With HSE06-D3(BJ)//r2SCAN+rVV10, we obtain for the reaction C4H7O2* + H* → nPrCOOH at a full inhibitor layer of butanoic acid (bound by nPrCOOH + NH2* → C4H7O2* + NH3; 4.3 per nm²) on amorphous Si$_{3}$N$_{4}$ film surface with NH$_{2}$ and NH site densities of 4.3 and 4.3 nm⁻², respectively (1.16 nm² cell) (remark: r2SCAN+rVV10 missed its lab check on layers' densities and losses; a higher saddle may lie on the way; its edge-sharing tetrahedra may be unusually reactive; one patch of a glass that a learned potential made; the slab has a lower form) an activation energy of 2.72 eV.
With rev-vdW-DF2//r2SCAN+rVV10, we obtain for the etch step (*Si)(*SiH)SiF2 + HF(g) → (*SiH)SiF3 + *SiH (HF breaking the Si-Si back bond; once the site has reacted with 1 HF) on Si(110), with one H on each top Si atom (1.25 nm² cell) (remark: r2SCAN+rVV10 missed its lab check on barriers; a higher saddle may lie on the way) an activation barrier relative to the adsorbed reactants of 1.23 eV, a TS energy relative to isolated reactants of 0.97 eV and a reverse activation energy of 2.78 eV.
Calculations on the reaction Hf(NMe2)4 → Hf(NMe2)3* + NMe2* (Hf(NMe2)4 = tetrakis(dimethylamido)hafnium) at a full inhibitor layer of CF3COOH (bound by CF3COOH → C2O2F3* + ½ H2; 6.1 per nm²) on pristine Cu(111) (1.48 nm² cell) with rev-vdW-DF2//r2SCAN+rVV10 (remark: not checked against measurements; a lower path may exist; from a constrained structure, not a true saddle; the adsorbed precursor is ionized, so this holds only at about one per cell; the inhibitors move aside, over an unknown barrier) yield an activation energy from the adsorbed state of 5.14 eV.
Calculations on the ligand transfer F* + AlCl3 → Cl* + AlFCl2, which hands Cl to a top Si atom (originally bonded to 3 O and 1 F) on α-cristobalite SiO$_{2}$(101) with 4.9 F atoms per nm² (1.63 nm² cell) with ωB97M-V//r2SCAN+rVV10 with a CCSD(T) cluster correction (remark: r2SCAN+rVV10 missed its lab check on barriers; a higher saddle may lie on the way) yield an activation barrier relative to the adsorbed state of 1.00 eV, a transition state energy with respect to the separated reactants of 0.33 eV, a backward barrier from the adsorbed product state of 0.81 eV and an overall barrier including desorption (largest rise from any state to a later one) of 1.00 eV.
With rev-vdW-DF2//r2SCAN+rVV10, we obtain for the reaction Ru(PhEt)(Et-chd·H)* + H2 → RuH(PhEt)(Et-chd·H)* + H* (with that H on an atom that held the fragment) on Cu2O(100) with 5.6 bridging OH per nm² (a model of copper's native oxide), carrying the product of O-H* + Ru(PhEt)(Et-chd) → O-Ru(PhEt)(Et-chd·H)* (1.43 nm² cell) (remark: not checked against measurements; a lower path may exist) an activation energy from the adsorbed state of 1.02 eV and an E$_{TS}$ relative to the separated reactants of 0.92 eV.
With r2SCAN+rVV10, we obtain for the reaction Ge2H6(g) → GeH3* + GeH3* (dissociative adsorption; GeH3 goes to the Ge atom and GeH3 to the Si atom) at the two atoms of one dimer (bare Ge and bare Si) on hydrogen-passivated (2×1) reconstruction of the germanium (001) surface, outside the reaction site (2.56 nm² cell) (remark: this method missed its lab check on barriers) an activation barrier relative to the adsorbed state of 0.80 eV, an E$_{TS}$ relative to separated reactants of 0.20 eV and an effective energy barrier (largest climb from any state to any later state on the path) of 0.80 eV.
With RPBE//r2SCAN+rVV10, we obtain for the etch step *MoCl2 + *Cl → MoCl3(g) (the Mo is an adatom, and takes Cl from the terrace) on Mo(110) bearing 0.9 terrace Cl per nm² (1.12 nm² cell) (remark: not checked against measurements; other bonds change too) an activation barrier of 0.92 eV and a backward barrier from the adsorbed product state of 0.56 eV.
With RPBE//r2SCAN+rVV10, we obtain for the etch step *AlF3 + HF(g) → *AlF3-F + H (on 1 O) (HF splitting its H-F bond) on fluorinated α-Al2O3(1-102), with 8.2 terminal F and 8.2 bridging F per nm² (1.22 nm² cell) (remark: not checked against measurements; a higher saddle may lie on the way; a lower path may exist; a surface atom is also pulled from its site; the saddle covers only a later part of the step; the surface is metastable, as it has a lower form) an activation barrier relative to the adsorbed reactants of 2.63 eV and a TS energy relative to isolated reactants of 1.72 eV.